DFT results

Ga9 Ir2 (Pc, #7), germanium substituting for gallium (site 4 of 9), 1 in 36
functional: DFT (r2SCAN)
density of states within about 0.4 eV of the Fermi level: 0.208 states/eV per atom